First-principles data

* GaP, (V_Ga–H_i) defect complex, in the q = -2 charge state: r2SCAN Bader effective charge of an individual P atom at a distance of 2.0 Å from the defect center -0.08 e, average net Bader charge of 3 phosphorus atoms at a distance of 2.4 Å from the defect centre -0.71 e, average net Bader charge of 3 gallium atoms at a distance of 3.5 Å from the defect centre 0.79 e, average net Bader charge of 6 gallium atoms at a distance of 3.8 Å from the defect centre 0.77 e, average net Bader charge of 3 gallium atoms at a distance of 4.2 Å from the defect centre 0.78 e
* InP, (Se_P–V_In) defect complex, charge -2, atom: P with 3 In at 2.52 to 2.53 Å, 2.2 Å from the defect: r2SCAN QTAIM atomic charge of P in the ground state -0.66 e, Δq_Bader(P) relative to the pristine bulk 0.16 e